First-principles data

## Ga2Ir3Mn [No. 71]
r2SCAN results
V/N: 14 Å³/atom

## V2LaSrKO8 [No. 160]
r2SCAN results
magnetization M: 0.0 μ_B/atom

## Ge5As4 [No. 12]
r2SCAN results
formation energy per atom: 0.0 eV/atom

## Ti5Zn2N4 [No. 166], no spin
r2SCAN results
V/N: 11 Å³/atom